DFT results

HSE run on wurtzite GaN (P63mc, no. 186), nearest-neighbor F(N)–S(N) pair, spin magnetic moments of 0 and 1 μB in charge states +3 and +2, respectively, metastable in charge state +3 (remark: one charge is never the lowest (negative U); the pair isn't bound at some charges; one vibration describes it poorly; such values missed their lab check) finished: Huang-Rhys parameter for charge state +3, from the relaxed geometry of charge state +2 = 51, effective phonon energy ħΩ in charge state +3, along the +3/+2 configuration coordinate = 27 meV, effective phonon energy ħΩ in charge state +2, along the +3/+2 configuration coordinate = 29 meV, photoluminescence linewidth at 0 K for recombination of a valence-band hole with the defect in charge state +2 = 0.48 eV
HSE run on beta-Si3N4, nearest-neighbor H(i)–H(i) pair, total magnetic moment 0 μB for q = +2 and 1 μB for q = +1 (remark: one charge is never the lowest (negative U); the pair isn't bound at some charges; one vibration describes it poorly; such values missed their lab check) finished: Huang-Rhys parameter for charge state +2, from the relaxed geometry of charge state +1 = 32, effective phonon energy ħΩ in charge state +2, along the +2/+1 configuration coordinate = 136 meV, effective phonon energy ħΩ in charge state +1, along the +2/+1 configuration coordinate = 79 meV
DD-r²SCAN run on α-quartz SiO2, nearest-neighbor Mg(Si)–Li(i) pair, spin magnetic moments of 1 and 2 μB in charge states +2 and +1, respectively, metastable in charge state +1 (remark: it has rearranged away from the named sites; the same atoms are lower as another defect; a lower electronic state was found; one vibration describes it poorly; such values missed their lab check) finished: Huang-Rhys parameter for charge state +2, from the relaxed geometry of charge state +1 = 21, effective phonon energy ħΩ in charge state +2, along the +2/+1 configuration coordinate = 68 meV, Huang-Rhys parameter for charge state +1, from the relaxed geometry of charge state +2 = 340, effective phonon energy ħΩ in charge state +1, along the +2/+1 configuration coordinate = 16 meV, PL band width W(0 K) for electron capture by the +2 state = 1.11 eV
HSE run on 4H-SiC (P63mc), N on C's site next to O on C's site, on the hexagonal site of C and the quasi-cubic site of C, net spin 1 μB at charge 0 and 0 μB at charge -1, in a metastable form at charge 0 (remark: one charge is never the lowest (negative U); it has rearranged away from the named sites; one vibration describes it poorly; such values missed their lab check) finished: Huang-Rhys parameter for charge state 0, from the relaxed geometry of charge state -1 = 16, effective phonon energy ħΩ in charge state 0, along the 0/-1 configuration coordinate = 41 meV, effective phonon energy ħΩ in charge state -1, along the 0/-1 configuration coordinate = 35 meV, photoluminescence linewidth at 0 K for recombination of a valence-band hole with the defect in charge state -1 = 0.32 eV
r²SCAN run on wurtzite AlN, Al(i) defect, spin magnetic moments of 0 and 1 μB in charge states +3 and +2, respectively, metastable in charge state +2 (remark: one charge is never the lowest (negative U); one vibration describes it poorly; such values missed their lab check) finished: Huang-Rhys parameter for charge state +3, from the relaxed geometry of charge state +2 = 43, effective phonon energy ħΩ in charge state +3, along the +3/+2 configuration coordinate = 35 meV, effective phonon energy ħΩ in charge state +2, along the +3/+2 configuration coordinate = 31 meV, photoluminescence linewidth at 0 K for recombination of a valence-band hole with the defect in charge state +2 = 0.46 eV
DD-r²SCAN run on monoclinic ZrO2 (P21/c), C on O's site, on the O site with 4 Zr neighbours at a mean 2.21 Å, net spin 0 μB at charge 0 and 1 μB at charge -1, in a metastable form at charge 0 (remark: one charge is never the lowest (negative U); a lower electronic state was found; one vibration describes it poorly; such values missed their lab check) finished: Huang-Rhys parameter for charge state 0, from the relaxed geometry of charge state -1 = 31, effective phonon energy ħΩ in charge state 0, along the 0/-1 configuration coordinate = 48 meV, effective phonon energy ħΩ in charge state -1, along the 0/-1 configuration coordinate = 39 meV
HSE run on bixbyite In2O3 (Ia-3, no. 206), F(i) defect, total magnetic moment 1 μB for q = 0 and 0 μB for q = -1 (remark: one vibration describes it poorly; from an extrapolated curve; such values missed their lab check) finished: Huang-Rhys parameter for charge state 0, from the relaxed geometry of charge state -1 = 54
HSE run on orthorhombic HfO2 (Pca21, no. 29), N(O) defect, O site, CN = 3 (Hf), d_avg = 2.10 Å, M = 0 μB (q = +3), 1 μB (q = +2) (remark: it has rearranged away from the named sites; a lower electronic state was found; one vibration describes it poorly; such values missed their lab check) finished: Huang-Rhys parameter for charge state +3, from the relaxed geometry of charge state +2 = 32, effective phonon energy ħΩ in charge state +3, along the +3/+2 configuration coordinate = 71 meV, Huang-Rhys parameter for charge state +2, from the relaxed geometry of charge state +3 = 110, effective phonon energy ħΩ in charge state +2, along the +3/+2 configuration coordinate = 35 meV
DD-r²SCAN run on zinc-blende GaAs, nearest-neighbor O(As)–V(As) pair, spin magnetic moments of 0 and 1 μB in charge states +2 and +1, respectively, metastable in charge state +2 (remark: one charge is never the lowest (negative U); one vibration describes it poorly; such values missed their lab check) finished: Huang-Rhys parameter for charge state +2, from the relaxed geometry of charge state +1 = 49, effective phonon energy ħΩ in charge state +2, along the +2/+1 configuration coordinate = 11 meV, Huang-Rhys parameter for charge state +1, from the relaxed geometry of charge state +2 = 47, effective phonon energy ħΩ in charge state +1, along the +2/+1 configuration coordinate = 9 meV, PL band width W(0 K) for electron capture by the +2 state = 0.12 eV
r²SCAN run on tetragonal SrTiO3 (I4/mcm, no. 140), Au(Ti) defect, total magnetic moment 1 μB for q = -2 and 0 μB for q = -3 (remark: one charge is never the lowest (negative U); a lower electronic state was found; one vibration describes it poorly; depends on the cell's size; may include a distortion of the host itself; such values missed their lab check) finished: Huang-Rhys parameter for charge state -2, from the relaxed geometry of charge state -3 = 68, effective phonon energy ħΩ in charge state -2, along the -2/-3 configuration coordinate = 17 meV, Huang-Rhys parameter for charge state -3, from the relaxed geometry of charge state -2 = 62, effective phonon energy ħΩ in charge state -3, along the -2/-3 configuration coordinate = 18 meV
r²SCAN run on alpha-quartz GeO2 (P3121), F on O's site, net spin 0 μB at charge +1 and 1 μB at charge 0 (remark: one charge is never the lowest (negative U); one vibration describes it poorly; such values missed their lab check) finished: Huang-Rhys parameter for charge state +1, from the relaxed geometry of charge state 0 = 80, effective phonon energy ħΩ in charge state +1, along the +1/0 configuration coordinate = 26 meV, effective phonon energy ħΩ in charge state 0, along the +1/0 configuration coordinate = 21 meV, photoluminescence linewidth at 0 K for recombination of a valence-band hole with the defect in charge state 0 = 0.54 eV
HSE run on alpha-Al2O3 (R-3c, no. 167), N(i) defect, total magnetic moment 1 μB for q = +2 and 2 μB for q = +1 (remark: the same atoms are lower as another defect; one vibration describes it poorly; such values missed their lab check) finished: Huang-Rhys parameter for charge state +2, from the relaxed geometry of charge state +1 = 24, effective phonon energy ħΩ in charge state +2, along the +2/+1 configuration coordinate = 99 meV, effective phonon energy ħΩ in charge state +1, along the +2/+1 configuration coordinate = 53 meV
HISS run on wurtzite ZnO (P63mc), Bi on Zn's site, net spin 0 μB at charge +3 and 1 μB at charge +2 (remark: one vibration describes it poorly; such values missed their lab check) finished: Huang-Rhys parameter for charge state +3, from the relaxed geometry of charge state +2 = 39, effective phonon energy ħΩ in charge state +3, along the +3/+2 configuration coordinate = 30 meV, Huang-Rhys parameter for charge state +2, from the relaxed geometry of charge state +3 = 40, effective phonon energy ħΩ in charge state +2, along the +3/+2 configuration coordinate = 30 meV, PL band width W(0 K) for electron capture by the +3 state = 0.39 eV
HISS run on orthorhombic Si2N2O (Cmc21, no. 36), Bi(Si) defect, spin magnetic moments of 1 and 0 μB in charge states -2 and -3, respectively, metastable in charge state -2 (remark: it has rearranged away from the named sites; one charge is never the lowest (negative U); the same atoms are lower as another defect; one vibration describes it poorly; such values missed their lab check) finished: Huang-Rhys parameter for charge state -2, from the relaxed geometry of charge state -3 = 72, effective phonon energy ħΩ in charge state -2, along the -2/-3 configuration coordinate = 15 meV, Huang-Rhys parameter for charge state -3, from the relaxed geometry of charge state -2 = 78, effective phonon energy ħΩ in charge state -3, along the -2/-3 configuration coordinate = 21 meV, photoluminescence linewidth at 0 K for recombination of a valence-band hole with the defect in charge state -3 = 0.44 eV
r²SCAN run on cubic MgO (Fm-3m, no. 225), Pt(Mg) defect, total magnetic moment 1 μB for q = -1 and 0 μB for q = -2 (remark: one vibration describes it poorly; such values missed their lab check) finished: Huang-Rhys parameter for charge state -1, from the relaxed geometry of charge state -2 = 120, effective phonon energy ħΩ in charge state -1, along the -1/-2 configuration coordinate = 16 meV, Huang-Rhys parameter for charge state -2, from the relaxed geometry of charge state -1 = 88, effective phonon energy ħΩ in charge state -2, along the -1/-2 configuration coordinate = 18 meV, photoluminescence linewidth at 0 K for recombination of a valence-band hole with the defect in charge state -2 = 0.51 eV
HSE run on cubic Y2O3 (Ia-3, no. 206), Ge(Y) defect, 6-fold O-coordinated Y site, mean distance 2.28 Å, total magnetic moment 0 μB for q = -1 and 1 μB for q = -2, metastable configuration for q = -1 (remark: one vibration describes it poorly; from an extrapolated curve; such values missed their lab check) finished: Huang-Rhys parameter for charge state -2, from the relaxed geometry of charge state -1 = 71